r2SCAN+rVV10 run on Al₃O₃N (amorphous), one Kr atom, at one cell's bottleneck, in a ring of 6 Al, 3 N and 3 O atoms, centred 1.59 Å from the nearest atom of the undisturbed glass, closest contact Kr to Al 2.43 Å, at the transition state (remark: a learned potential made the glass; bonds of the glass change; one of the path's saddles is unconfirmed, so the barrier may be too low; a lower path may be missing) finished: Bader charge of Kr = -0.08 e, largest displacement of an atom of the glass = 1.22 Å, strain energy of the glass = 4.35 eV, strain energy that stays once the gas is removed = 0.34 eV